Simulation summary

crystal & space group & theory & remark & formation energy [eV/atom] \\
\hline
BaSr3Ag4Se6 & Cm & PBEsol & - & -1.19 \\
Cu2CdPbS2Se2 & C2 & r2SCAN+rVV10+SOC & - & -0.40 \\
NdOs2Al2B & P4/mmm & PBEsol & doubtful & -0.47 \\
Ta2NbCN2 & Imm2 & PBEsol & - & -0.99 \\
antiperovskite Sr3SnO & Pm-3m & LDA & - & -1.72 \\
AlHfNbO6 & P-31c & WC & doubtful: it includes the strain energy of another functional's geometry & -2.92 \\
KTlCu2Br3Cl & P1 & r2SCAN & - & -1.02 \\
AsCrF6 & R-3 & r2SCAN+rVV10 & - & -2.56 \\